| Compound | Symmetry | System | Theory | Remark | Result | experimental value |
|---|---|---|---|---|---|---|
| SnPdU | P6/mmm | - | HISS | - | calculated energy gap 0.00 eV | SnPdU (GaGeLi type, P63mc): band gap = 0 eV (a metal, no gap) |
| pseudowollastonite-type strontium metasilicate | - | +2.4% uniaxial strain along [010] | DFT (r2SCAN) | - | calculated energy gap 5.24 eV | - |
| CaMnAs | P4/nmm | at 4.5 GPa | hybrid DFT (HSE06) | doubtful | stiffness matrix element C44 46.10 GPa; VRH Poisson's ratio 0.223; longitudinal sound velocity v_l (polycrystalline) 5.616 km s⁻¹; polycrystalline transverse sound velocity 3.354 km s⁻¹; Debye temperature Θ_D from the average sound velocity 406.9 K | - |
| Bi2Sb2Se3Te3 | R3m | R3m order with 20% unlike pairs | PET-OMat-S (machine-learned potential) | doubtful: it includes the strain energy of another functional's geometry | energy relative to the R-3m ordering with 0% unlike pairs 3.948 meV per atom | - |
| GaAl2In3N5Sb | Cm | - | PET-OMat-S (machine-learned potential) | - | lowest zone-center optical phonon frequency (negative if imaginary) 33.59 cm⁻¹ | - |
| inverse perovskite InSc3N | - | at 3 GPa | DFT (LDA) | - | DOS within ~0.2 eV of E_F 0.464 states/eV per atom | - |
| AlCo3Ti2 | P4/mmm | - | DFT-PBEsol | - | net magnetization 0.30 μ_B/atom | - |
| SnCdBr6 | R-3 | - | vdW-DF-cx | - | hole effective mass m_h* harmonically averaged over directions 0.559 m₀ | - |